DFT results

1. Tm₆Ni₂Sb (thulium nickel antimonide) in Immm: PBE ΔHf -0.5 eV atom⁻¹
2. ScSb₃Te₆, two-dimensional (2D) nanosheet: PET-OMAD-S (machine-learned potential) ΔHf -0.4 eV atom⁻¹
3. Sc₂GaN₃ (scandium gallium nitride) in C2/m: PET-MAD-S 1.6 (machine-learned potential) ΔHf -1.5 eV atom⁻¹
4. epsilon-FeSi: LDA ΔHf -0.7 eV atom⁻¹ [experiment: formation enthalpy -18.38 kcal/mol (298 K)]
5. Co₆Zn₂BN in P4/mmm: MACE-MPA-0 (machine-learned potential) ΔHf -0.1 eV atom⁻¹
6. GeSi₅N₈ in I4̄: rev-vdW-DF2 (remark: doubtful: it includes the strain energy of another functional's geometry) ΔHf -1.0 eV atom⁻¹
7. SnWS₂Se₂ in P3m1: LDA (remark: doubtful: it includes the strain energy of another functional's geometry) ΔHf -0.4 eV atom⁻¹
8. alpha-NiS in P6₃/mmc: PBEsol ΔHf -0.4 eV atom⁻¹ [experiment: formation enthalpy -92.8 kJ/mol (NiAs type, 298 K)]